Calculated properties

* Os-for-Mo substitution in a freestanding 2H-phase MoSe2 monolayer: HSE06 hybrid DFT (remark: may be a broken-symmetry spin state; such sites, shapes and spins missed their lab check) net spin moment (charge -1) 1 μB
* amorphous In-Ga-Zn-O (In:Ga:Zn = 3:1:1), O atom (bonded to 2 In and 1 Ga; 3.92 Å from the defect) at interstitial H (charge +1; as a hydroxyl; nearest metals In at 2.6 Å, In at 2.6 Å, In at 3.0 Å, Ga at 3.2 Å and In at 3.8 Å): HSE06 on r2SCAN geometries (remark: such values missed their lab check; a learned potential made the glass) quadrupole coupling C_Q of ¹⁷O 4.57 MHz
* amorphous Si3N4 with 4.3 NH2 and 4.3 NH per nm², reaction Ru(PhEt)(Et-chd) → Ru(PhEt)* + Et-chd (Ru(PhEt)(Et-chd) = (1-ethyl-1,4-cyclohexadiene)(ethylbenzene)ruthenium) at a full inhibitor layer of acetic acid (bound by AcOH + NH2* → C2H3O2* + NH3; 4.3 per nm²), 1.16 nm² cell, gas at 10 Pa: transition-state theory on ωB97M-V//r2SCAN+rVV10 (remark: not checked against measurements; crowded by its periodic images; from a constrained structure, not a true saddle; its edge-sharing tetrahedra may be unusually reactive; one patch of a glass that a learned potential made; the products lie above the transition state; the slab has a lower form; with estimated vibrations) log10 of the rate constant of the reaction from the adsorbed state in s⁻¹ (250 °C) -9.9
* the reaction Mo(CO)(NO)* → Mo(NO)* + CO* on Mo(321): optB88-vdW//rev-vdW-DF2 (remark: this method puts whole depositions too far uphill; a ligand is bound by another atom than usual) reaction energy (each species adsorbed separately) 0.37 eV
* amorphous SiO2 with 4.1 OH per nm², reaction O-H* + Ru(PhEt)(Et-chd) → O-Ru(PhEt)(Et-chd·H)* (Ru(PhEt)(Et-chd) = (1-ethyl-1,4-cyclohexadiene)(ethylbenzene)ruthenium) at a full inhibitor layer of acetic acid (bound by AcOH + OH* → C2H3O2* + H2O; 3.4 per nm²), 1.45 nm² cell: r2SCAN+rVV10 (remark: a spectator ligand has slipped on or left its metal; an unconfirmed saddle; one patch of a glass that a learned potential made; the slab has a lower form) reacting H-C distance at the transition state 1.46 Å, reacting Ru-O distance at the transition state 2.72 Å, reacting O-H distance at the transition state 1.33 Å, reacting Ru-C distance at the transition state 2.24 Å
* the reactant complex of the gas-phase protolysis TaI5 + CH3OH → Ta(CH3O)I4 + HI, singlet: r2SCAN-D4//ωB97X-D3(BJ) (remark: not checked against measurements) enthalpy at 298 K relative to the separated reactants -68.9 kJ/mol
* GaN (P63mc) with Se on 2.08% of the N sites (9.2×10²⁰ cm⁻³), periodic array of neutral dopants, at the undoped r2SCAN lattice, no spin-orbit coupling: r2SCAN meta-GGA (remark: not checked against measurements) Fermi level above the conduction band edge 1.156 eV
* diamond cubic Si [Fd-3m], Au on Si's site next to In on Si's site, charge -2, atom: Au with 3 Si at 2.35 Å and 1 In at 2.71 Å, part of the defect: r2SCAN ΔSCF (remark: such values missed their lab check, which had only other elements; the reference defect: the ground state's spin is unsure; one k-point can split like atoms by about 0.3 eV; the frozen core may make Au's shifts too large; less sure, as charge may have moved towards the hole) core-level Au 4f binding-energy shift (relative to Au on Si's site at charge -1) -0.63 eV, final-state (screening) part of the Au 4f shift (relative to Au on Si's site at charge -1) 0.15 eV
* bond-breaking step that turns adsorbed Al(CH2CHCH2)I into adsorbed Al(CH2CHCH2) plus iodine adatom on Al/Ni-terminated NiAl(110): rev-vdW-DF2 (remark: this method puts whole depositions too far uphill) reaction energy (each species adsorbed separately) 0.03 eV
* Cu [Fm-3m], cleavage through a sheet of Hf on Cu sites in the (111) plane, 4.52 Hf per nm² or 1 per 4 primitive cells of the plane, neutral cell, cut between atomic planes 2.06 Å apart, with Hf on the relaxed surface after cleaving: r2SCAN meta-GGA Bader charge of Hf 1.38 e, shortest Hf-Cu distance 2.58 Å, height of Hf above the outermost host atom 0.52 Å
* GaMe3 adsorbed on fluorinated rutile SnO2(110), with 4.7 terminal F and 4.7 bridging F per nm², adsorbed without dissociation, 0.78/nm²: RPBE-D3//r2SCAN+rVV10 (remark: not checked against measurements; partly dissociated, with a bond stretched by over 18%; the gap nearly closes, so it's sensitive to the cell and method; depends on the slab's thickness; at best metastable, as a reacted form is lower in r2SCAN+rVV10) adsorption energy (negative if bound) -1.08 eV
* the reaction RhO(CH2CHCH2)* → RhO* + CH2CHCH2* on Rh(111): optB88-vdW//rev-vdW-DF2 (remark: this method puts whole depositions too far uphill) reaction energy (each species adsorbed separately) 0.41 eV
* bare Ru(0001), reaction HfCpCl3 → C5H4Cl3Hf* + H* (by C-H scission; HfCpCl3 = trichloro(cyclopentadienyl)hafnium) at a full inhibitor layer of aniline (bound by aniline → C6H6N* + ½ H2; 1.9 per nm²), 1.57 nm² cell, gas at 10 Pa: transition-state theory on r2SCAN+rVV10 (remark: not checked against measurements; assumes that the H is carried off; with estimated vibrations) log10 of the net rate per site in s⁻¹, ignoring competing reactions (150 °C) 1.3, log10 of the net rate per site in s⁻¹, ignoring competing reactions (250 °C) 3.5, log10 of the net rate per site in s⁻¹, ignoring competing reactions (350 °C) 4.0
* LaYO3 perovskite, SG Pnma, relaxed to σij = 0, pseudocubic a ≤ b ≤ c, one domain, 0 K, fixed strain: DFT (PBEsol) (remark: a very soft mode makes the permittivity uncertain along one axis) static permittivity along a 31.7, static permittivity along b 31.7, static permittivity along c 64.6
* the gas-phase reaction Pt(CO)3(PEt3) → Pt(CO)2(PEt3) + CO: ωB97M-V//PBE0-D3(BJ) (remark: not checked against measurements) bond dissociation enthalpy at 298 K 61.6 kJ/mol, Gibbs energy of reaction at 298 K and 1 bar 12 kJ/mol, Gibbs energy of reaction at 500 K and 1 bar -23 kJ/mol, Gibbs energy of reaction at 700 K and 1 bar -58 kJ/mol
* As1 In4 P3 [P-43m], Al interstitial, ordered phase of the alloy: G0W0 from r2SCAN + r2SCAN+rVV10 relaxation energies (remark: a lower state may be missing; not converged with the cell's size; not checked against measurements) transition level above valence band (+2/+1) 1.07 eV
* gaseous PH(OH)⁻, singlet, anion of: hydrido(hydroxo)phosphorus: ωB97X-D3(BJ) harmonic wavenumber (mode 1 of 6 in ascending order) 417 cm-1, harmonic wavenumber (mode 2 of 6 in ascending order) 667 cm-1, harmonic wavenumber (mode 3 of 6 in ascending order) 918 cm-1, harmonic wavenumber (mode 4 of 6 in ascending order) 1007 cm-1, harmonic wavenumber (mode 5 of 6 in ascending order) 2242 cm-1, harmonic wavenumber (mode 6 of 6 in ascending order) 3908 cm-1
* AlN (wurtzite), Hf content 6.25% of cation sites, compensating cation vacancies 2.08% of cation sites, film orientation (0001), -2% biaxial strain, Al44Hf3N48 simulation cell, one quasi-random structure: DFT (PBEsol) (remark: the same calculation in r2SCAN+rVV10 missed its lab check) electromechanical coupling kt² 5.3 %
* third transition state in the aqueous cleavage of the Si-O bond of Si(OH)3-OPO(OH)2 (a cluster model of phosphosilicate glass) by acid hydrolysis with H3O⁺, 3 further explicit waters, etchant at 1 mol/L, associative path; at this point: Si-O breaks: ωB97M-V/SMD//B3LYP-D4 Si-O Wiberg bond order (bond to the leaving group) 0.30, intrinsic atomic orbital charge on the central Si 1.90 e, intrinsic atomic orbital charge on the leaving O -0.99 e
* metal-insulator-metal stack (amorphous Al2O3, TiN(001) electrodes), Al atom (bonded to 4 O at 1.74 to 1.78 Å; 4.9 Å into the amorphous Al2O3 from the electrode's outer plane) in a stack: r2SCAN ΔSCF (remark: atoms' shifts narrowly missed their lab check; one small model of the interface; the stack has a lower, rebuilt form; the shift's zero is unsure by a few tenths of an eV; the frozen core made Al's shifts 12% off in test molecules) core-level Al 2p binding-energy shift (relative to the mean line 3 to 5.5 Å from the metal in the amorphous Al2O3) -0.44 eV
* amorphous Al2O3 with 7.2 OH per nm², reaction [C2H5O]* + MoF6 → F* + [C2H5O]MoF5 at a full inhibitor layer of ethanol (bound by EtOH + OH* → C2H5O* + H2O; 5.4 per nm²), 1.11 nm² cell: optB88-vdW//r2SCAN+rVV10 (remark: not checked against measurements; one patch of a glass that a learned potential made; the slab has a lower form) reaction energy (from the separated reactants to the adsorbed products) -1.74 eV, reaction energy (from the separated reactants to the separated products) -0.76 eV
* a-InGaZnO4 (cooling rate 3 K/ps), In atom (bonded to 6 O at 2.10 to 2.59 Å), pristine, quenched model 1: LAK on r2SCAN geometries (remark: such values missed their lab check, which had only other elements; a learned potential made the glass) quadrupole coupling C_Q of ¹¹⁵In -258 MHz
* HfCuSi [Pnma], r2SCAN structure, axes b < a < c: LAK + Boltzmann transport with a constant mean free path (remark: not checked against measurements) transverse orbital magnetoresistance Δρ/ρ (averaged over three axes, with field times mean free path at 100 T nm) 1.4 %, transverse orbital magnetoresistance Δρ/ρ (averaged over three axes, with field times mean free path at 1000 T nm) 45 %, longitudinal orbital magnetoresistance Δρ/ρ (averaged over three axes, with field times mean free path at 100 T nm) 0.94 %, longitudinal orbital magnetoresistance Δρ/ρ (averaged over three axes, with field times mean free path at 1000 T nm) 26 %
* vacancy-compensated Y-doped Pca2₁ ZrO2, Y on 6.25% of cation sites and vacancies on 1.56% of O sites, (001) film, -3% biaxial strain, Zr30Y2O63 SQS cell, homogeneous polarization switching with polar and spacer layers interchanged: HSE06 on r2SCAN+rVV10 geometries computed band gap (at the transition state) 5.0 eV
* gaseous SiH(CF3), name: hydrido(trifluoromethyl)silicon: ωB97X-D3(BJ) Si-H distance 1.513 Å, Si-C distance 1.968 Å, C-Si-H angle 90 degrees
* aqueous-phase reaction of H3PO4 with GeH(GeH3)2–OH (germanium cluster model) that breaks the Ge–O bond, with 3 extra explicit water molecules and 1 M etchant, via an associative route: PBE0-D3(BJ)/SMD//B3LYP-D4 (remark: this method missed its lab check; the change with temperature is unreliable; rough, as its top isn't a saddle) log10 of the Eyring rate per bond in s⁻¹ (80 °C, 1 mol/L of etchant) 4.3, log10 of the Eyring rate per bond in s⁻¹ (160 °C, 1 mol/L of etchant) 4.2
* InP (indium phosphide), phosphorus–indium divacancy, charge-state-specific ground-state geometry: HSE06 hybrid DFT relaxation volume (charge +1, Fermi level at the valence band top) 6.0 Å³, relaxation volume (charge +1, Fermi level at the conduction band bottom) 20.2 Å³, slope of the formation energy with tensile biaxial strain in the (001) plane (charge +1, Fermi level at the valence band top, minimum over orientations) -48 meV/%, slope of the formation energy with tensile biaxial strain in the (001) plane (charge +1, Fermi level at the valence band top, maximum over orientations) -12 meV/%, slope of the formation energy with tensile strain under uniaxial stress along [110] (charge +1, Fermi level at the valence band top, minimum over orientations) -38 meV/%, slope of the formation energy with tensile strain under uniaxial stress along [110] (charge +1, Fermi level at the valence band top, maximum over orientations) -3 meV/%
* AlN (aluminum nitride), substitutional Si impurity at the Al site, charge-state-specific ground-state geometry: DD-r2SCAN (remark: not checked against measurements) relaxation volume (charge -1, Fermi level at the valence band top) 3.2 Å³, relaxation volume (charge -1, Fermi level at the conduction band bottom) -3.8 Å³, slope of the formation energy with tensile biaxial strain in the (001) plane (charge -1, Fermi level at the valence band top) -111 meV/%, slope of the formation energy with tensile strain under uniaxial stress along [100] (charge -1, Fermi level at the valence band top, minimum over orientations) -55 meV/%, slope of the formation energy with tensile strain under uniaxial stress along [100] (charge -1, Fermi level at the valence band top, maximum over orientations) -10 meV/%
* gaseous Al(SiCl3)Cl2, name: dichloro(trichlorosilyl)aluminium: ωB97M-V without VV10//ωB97X-D3(BJ) dipole moment 0.22 D
* free-standing ZrO2 slab (parent phase: polar orthorhombic Pca21, orientation: (100), cation layers: 6), polar axis along c, clean surfaces: r2SCAN on r2SCAN+rVV10 geometries (remark: not checked against measurements) surface energy (mean of both faces) 1.5 J/m2, energy relative to the bulk monoclinic (P21/c) phase 452.9 meV per cation, energy of the crystal that it was cut from relative to the bulk monoclinic (P21/c) phase 50.0 meV per cation, magnitude of the difference between its faces' vacuum levels 0.00 eV
* splitting of AlH(CH3)2F* into AlH(CH3)F* and CH3* on the Al3Ta(110) surface with aluminum as the outermost layer: harmonic transition-state theory on r2SCAN+rVV10//rev-vdW-DF2 (remark: the same calculation in rev-vdW-DF2 missed its lab check on barriers) log10 of the forward rate constant in s⁻¹ (200 °C) 3.5, log10 of the forward rate constant in s⁻¹ (300 °C) 4.9, log10 of the forward rate constant in s⁻¹ (400 °C) 5.9, log10 of the backward rate constant in s⁻¹ (300 °C, per site at unit coverages) 3.4
* free pair of neutral cobalt and hafnium atoms, lowest electronic state found, unrestricted calculation: scalar-relativistic r2SCAN expectation value of S² (1.3 Å apart) 0.76, expectation value of S² (1.4 Å apart) 0.76, expectation value of S² (1.5 Å apart) 0.76, expectation value of S² (1.6 Å apart) 0.76, expectation value of S² (1.8 Å apart) 0.77, expectation value of S² (2 Å apart) 0.98